{"compound": "As2BaGeO8", "space_group": "C2/m", "system": "Va_O^0 (site 1 of 3), 36-atom cell", "method": "hybrid DFT (HSE06)", "mean outward shift of the defect site's first shell of neighbours [Å]": -0.045, "largest shift of a host atom [Å]": 0.231}
{"compound": "(001)-oriented orthorhombic neptunium surface", "system": "3.5 Å film", "method": "hybrid DFT (HSE06)", "calculated band gap [eV]": 0.0, "expt.": "bulk Np (Pnma): band gap 0 eV (a metal, no gap)"}
{"compound": "ordered Ga0.2Al0.8N", "space_group": "Cm", "system": "Va_Ga^0, 50-atom cell", "method": "r2SCAN50", "calculated gap between filled and empty levels [eV]": 3.615, "net spin moment of the cell [μB]": 3, "largest spin moment on one atom [μB]": 0.618}
{"compound": "GeBiSbTe4", "space_group": "C2/m", "system": "sheet, 2 layers", "method": "rev-vdW-DF2", "remark": "doubtful: two programs disagree under rev-vdW-DF2", "cleavage energy [J/m²]": 0.3}
{"compound": "Sr2CuGaO3S", "space_group": "P4/nmm", "system": "(100) surface, 7.7 Å film", "method": "DFT (r2SCAN)", "ionization potential [eV]": 3.4}
{"compound": "(101)-oriented AuFeZn surface", "space_group": "P4/nmm", "system": "11.3 Å film", "method": "DFT (PBEsol)", "surface energy [J/m²]": 1.5}
{"compound": "Cu7Zn", "space_group": "Fm-3m", "system": "Zn_Cu^0 (next to 10 Cu and 2 Zn), 32-atom cell", "method": "DFT (r2SCAN)", "density of states within about 0.4 eV of the Fermi level [states/eV per atom]": 0.272}
{"compound": "CrTi2Te4", "space_group": "C2/m", "system": "(110) surface, 3.6 Å film", "method": "DFT (PBEsol)", "density of states within about 0.2 eV of the Fermi level [states/eV per atom]": 0.938, "spin polarisation near the Fermi level [%]": 95.36, "largest spin moment on one atom [μB]": 3.835}
{"compound": "Y2Pt3AlGe4", "space_group": "P-4m2", "system": "Pb substituting for Ge (site 3 of 3), 1 in 16", "method": "r2SCAN+SOC", "density of states within about 0.4 eV of the Fermi level [states/eV per atom]": 0.276}
{"compound": "Y2CrPt3Si4", "space_group": "P-4m2", "system": "neutral Y-on-Pt antisite (4-fold site), 30-atom cell", "method": "DFT (r2SCAN)", "mean outward shift of the defect site's first shell of neighbours [Å]": 0.213, "largest shift of a host atom [Å]": 0.216}
{"compound": "Ti5Ni5Ge6", "space_group": "Pm", "system": "neutral Ge-on-Ni antisite (site 2 of 4), 32-atom cell, from the pure elements", "method": "DFT (r2SCAN)", "formation energy [eV]": 0.4}
{"compound": "BiIn3Te6", "system": "freestanding sheet", "method": "HISS", "ionization potential [eV]": 5.0}
{"compound": "(101)-oriented AsScSr surface", "space_group": "P4/nmm", "system": "11.6 Å film", "method": "DFT (PBEsol)", "density of states within about 0.2 eV of the Fermi level [states/eV per atom]": 0.900}
{"compound": "(100)-oriented BaGa6Mg2 surface", "space_group": "Immm", "system": "8.6 Å film", "method": "DFT (PBEsol)", "work function [eV]": 3.7}
{"compound": "Ba3Ge4", "space_group": "Immm", "system": "(100) surface, 10.6 Å film", "method": "PBEsol+D3(BJ)", "calculated band gap [eV]": 0.0}
{"compound": "InLaSc", "space_group": "P4/nmm", "method": "DFT (r2SCAN)", "calculated band gap [eV]": 0.0}